crystal; symmetry; system; method; result
orthorhombic BaZnCl4; Pnna; -; HSE06 hybrid DFT; formation energy per atom -2.06 eV/atom
monoclinic In2GeS4; C2/m; -; r2SCAN meta-GGA; magnetic moment 0.00 μB/atom
tetragonal ordered FeGa0.2Al0.8; P4/mmm; -; r2SCAN meta-GGA; "calculated density 5.93 g/cm³; energy relative to the most stable decomposition products 2 meV atom⁻¹; atomisation energy per atom 4.28 eV/atom; total DOS at the Fermi energy 0.21 per eV per atom"
tetragonal ScZr4N4; I4/m; (100) surface plane; r2SCAN meta-GGA; workfunction 2.74 eV